First-principles data

[r2SCAN+rVV10] Ra4CaSe5 (R-3m): V/N = 36.5 Å^3/atom
[r2SCAN+rVV10 shifted to the HSE06 gap] Cs2Ge3Br8 (C2/m): refractive index at 589 nm in a direction 4° from the a axis = 2.12, n (E ∥ b, λ = 589 nm) = 2.14, n (λ = 589 nm, E nearly ⊥ ab) = 2.18